Calculated properties

Formula, Symmetry, System, Theory, Remark, Highest phonon wavenumber at q = 0 (without LO–TO splitting) [cm^-1]
magnesium cadmium zinc oxide Mg2CdZnO4, #6, (001)-plane biaxial strain: +1%, GGA-PBEsol, without LO-TO splitting, 572
Ge3 Si1, #187, "+2% [0001] uniaxial strain, lateral dimensions fixed", LDA, without LO-TO splitting, 447
NaTl-type LiGa, -, -, r²SCAN, without LO-TO splitting, 360
Ce3Sn, Pm-3m, on the lattice of La3Sn, GGA-PBE, without LO-TO splitting, 96